First-principles data

Compound & Symmetry & Case & Method & Remark & Result \\
\hline
NbIrCo & #194 & pressurized to 12 GPa & HSE & - & density of states within about 0.2 eV of the Fermi energy 0.488 states/eV per atom \\
Pd$_{2}$RhAl & #123 & - & r²SCAN+SOC & - & density of states within about 0.2 eV of the Fermi energy 0.906 states/eV per atom \\
HfZr$_{2}$Cu & #123 & (001) plane strained biaxially by +1.6%, remaining dimensions unchanged & r²SCAN & - & density of states within about 0.2 eV of the Fermi energy 0.843 states/eV per atom; ⟨v$_{F}$⟩ 2.766 10⁵ m/s; energy relative to the unstrained structure 7.644 meV/atom; avg. in-plane stress (+ = tension) 3.644 GPa \\
Y$_{2}$Sc$_{2}$CSb$_{2}$ & #139 & - & r²SCAN & - & density of states within about 0.2 eV of the Fermi energy 0.904 states/eV per atom \\
Li2RhSb & F-43m & - & HSEsol & - & density of states within about 0.2 eV of the Fermi energy 0.353 states/eV per atom; ⟨v$_{F}$⟩ 8.834 10⁵ m/s \\
VRu & Cmmm & - & r²SCAN & - & density of states within about 0.2 eV of the Fermi energy 1.453 states/eV per atom; ⟨v$_{F}$⟩ 2.840 10⁵ m/s \\
CdZrZnSn & #47 & - & BLYP & - & density of states within about 0.2 eV of the Fermi energy 0.376 states/eV per atom; ⟨v$_{F}$⟩ 6.342 10⁵ m/s \\
C49 HfSi2 & Cmcm & +1.5% biaxial strain in the (010) plane, other dimensions held & r²SCAN+rVV10+SOC & - & density of states within about 0.2 eV of the Fermi energy 0.241 states/eV per atom; energy relative to the unstrained structure 8.214 meV/atom; avg. in-plane stress (+ = tension) 5.313 GPa \\
YRhAgZn & #216 & - & WC & - & density of states within about 0.2 eV of the Fermi energy 0.580 states/eV per atom; ⟨v$_{F}$⟩ 5.577 10⁵ m/s \\
CoN & F-43m & -3% uniaxial strain along [110] & GGA-PBEsol & - & density of states within about 0.2 eV of the Fermi energy 0.700 states/eV per atom; ⟨v$_{F}$⟩ 5.007 10⁵ m/s; energy relative to the unstrained structure 4.443 meV/atom; uniaxial tensile stress (negative in compression) -5.103 GPa \\
WP4 & C2/c & - & HSE & - & density of states within about 0.2 eV of the Fermi energy 0.036 states/eV per atom \\
AlAgZn & #187 & with the lattice vectors of MgAgZn & r²SCAN & - & density of states within about 0.2 eV of the Fermi energy 0.289 states/eV per atom; ⟨v$_{F}$⟩ 10.16 10⁵ m/s \\
LaSn$_{2}$ & #227 & - & r²SCAN & - & density of states within about 0.2 eV of the Fermi energy 0.731 states/eV per atom; orientationally averaged unscreened plasma frequency 4.925 eV; orientationally averaged ρλ figure of merit 13.41 10⁻¹⁶ Ω m² \\
MgSn$_{3}$ & #139 & - & GGA-PBEsol & doubtful & density of states within about 0.2 eV of the Fermi energy 0.526 states/eV per atom; ⟨v$_{F}$⟩ 9.877 10⁵ m/s \\
Sc$_{2}$GeSe & #166 & - & HSE & - & density of states within about 0.2 eV of the Fermi energy 0.123 states/eV per atom \\
Zr2TaRh & P4/mmm & - & HSE & - & density of states within about 0.2 eV of the Fermi energy 0.581 states/eV per atom; ⟨v$_{F}$⟩ 4.902 10⁵ m/s; arithmetic mean of the Voigt and Reuss shear moduli 63.41 GPa; E$_{VRH}$ 168.1 GPa; C$_{11}$ 233.9 GPa; C$_{12}$ 142.6 GPa \\
Ba$_{2}$Fe$_{2}$Rh$_{2}$As$_{3}$P & #5 & - & GGA-PBEsol & - & density of states within about 0.2 eV of the Fermi energy 0.536 states/eV per atom; arithmetic mean of the Voigt and Reuss shear moduli 48.96 GPa; E$_{VRH}$ 124.0 GPa; Poisson's ratio ν$_{H}$ in the Hill approximation 0.267; polycrystalline longitudinal elastic wave velocity v$_{l}$ 4.615 km s⁻¹; polycrystalline shear wave velocity 2.603 km s⁻¹ \\
La$_{2}$SbTe & #166 & - & HSE & - & density of states within about 0.2 eV of the Fermi energy 0.367 states/eV per atom; ⟨v$_{F}$⟩ 7.029 10⁵ m/s; arithmetic mean of the Voigt and Reuss shear moduli 30.47 GPa; E$_{VRH}$ 77.61 GPa; C$_{11}$ 97.01 GPa; C$_{12}$ 31.17 GPa \\
CoCuSn$_{2}$ & #164 & - & GGA-PBEsol & - & density of states within about 0.2 eV of the Fermi energy 0.632 states/eV per atom; ⟨v$_{F}$⟩ 5.469 10⁵ m/s; arithmetic mean of the Voigt and Reuss shear moduli 47.61 GPa; E$_{VRH}$ 125.5 GPa; C$_{11}$ 161.4 GPa; C$_{12}$ 97.68 GPa \\
ordered W$_{0.5}$Mo$_{0.5}$ & #65 & - & GGA-PBEsol & - & density of states within about 0.2 eV of the Fermi energy 0.546 states/eV per atom; ⟨v$_{F}$⟩ 7.741 10⁵ m/s; orientationally averaged unscreened plasma frequency 8.136 eV; orientationally averaged ρλ figure of merit 6.902 10⁻¹⁶ Ω m² \\
CoAl$_{7}$ & #225 & - & LDA & - & density of states within about 0.2 eV of the Fermi energy 0.516 states/eV per atom \\
Pt6Zn2N & P4/mmm & - & SG4 & - & density of states within about 0.2 eV of the Fermi energy 0.507 states/eV per atom \\
Ti$_{2}$HfC$_{3}$ & #71 & - & r²SCAN+SOC & - & density of states within about 0.2 eV of the Fermi energy 0.130 states/eV per atom \\
HfNbMo$_{2}$C$_{4}$ & #65 & - & r²SCAN & - & density of states within about 0.2 eV of the Fermi energy 0.396 states/eV per atom \\
Zr$_{2}$MoPd & #123 & - & PBEsol+SOC & - & density of states within about 0.2 eV of the Fermi energy 0.671 states/eV per atom; ⟨v$_{F}$⟩ 3.632 10⁵ m/s \\
YPd$_{2}$Al$_{3}$ & #191 & biaxially strained by +1.5% in the (10-10) plane & v2-sregTM & - & density of states within about 0.2 eV of the Fermi energy 0.422 states/eV per atom \\
Zr$_{2}$O & #164 & - & MS2 & - & density of states within about 0.2 eV of the Fermi energy 0.305 states/eV per atom; ⟨v$_{F}$⟩ 5.347 10⁵ m/s \\
Ti$_{2}$PdZn & #139 & - & LDA & - & density of states within about 0.2 eV of the Fermi energy 1.100 states/eV per atom; ⟨v$_{F}$⟩ 3.781 10⁵ m/s \\
A15 trichromium silicide & - & - & GGA-PBEsol & - & density of states within about 0.2 eV of the Fermi energy 0.683 states/eV per atom \\
In$_{2}$SSb$_{2}$SeTe$_{4}$ & P2/m & - & rev-vdW-DF2 & - & density of states within about 0.2 eV of the Fermi energy 0.371 states/eV per atom \\
NaNS$_{3}$ & #167 & - & GGA-PBEsol & - & density of states within about 0.2 eV of the Fermi energy 0.106 states/eV per atom \\
HfAs & #129 & - & LDA & - & density of states within about 0.2 eV of the Fermi energy 0.441 states/eV per atom; ⟨v$_{F}$⟩ 6.312 10⁵ m/s \\